Calculated properties

rev-vdW-DF2 predicts that the SiIN(C(CH3)(NCH(CH3)2))(CH(CH3)2) surface species on (111)-oriented, Ni/Si-terminated NiSi (remark: the surface itself rearranges) has a length of the N–Si bond in the adsorbed state of 1.90 Å and a length of the Si–I bond in the adsorbed state of 2.55 Å.